Calculated properties

When Cr on Al's site in wurtzite AlN (space group P63mc) (charge +2, spin 1/2, about Cs symmetry, nucleus: Al with 4 N at 1.87 to 1.97 Å, 3.12 Å from the atom with the most spin, mean of 2 alike) is calculated with HSE06, the quadrupole coupling eQVzz/h of ²⁷Al is 8.27 MHz, the field-gradient asymmetry η is 0.26, the net spin on the atom (in its Voronoi cell) is 0.005 electrons, the net s spin on the atom (in its PAW sphere) is 0.001 electrons and the net p spin on the atom (in its PAW sphere) is 0.003 electrons.